Simulation summary

* Y4CNS2 [P2/m], +1.6% biaxial strain in the (001) plane: r²SCAN a-axis lattice constant 6.455 angstrom, unit-cell parameter b 3.731 angstrom, c 6.582 angstrom, crystal density 4.941 g/cm³, average nearest-neighbour interatomic distance 2.588 angstrom, shortest center-to-vertex distance in the N coordination polyhedron 2.525 angstrom
* CaPb2Te3 [Immm]: r²SCAN a-axis lattice constant 4.591 angstrom, unit-cell parameter b 6.493 angstrom, c 13.81 angstrom, crystal density 6.753 g/cm³, average nearest-neighbour interatomic distance 3.230 angstrom, shortest center-to-vertex distance in the Ca coordination polyhedron 3.213 angstrom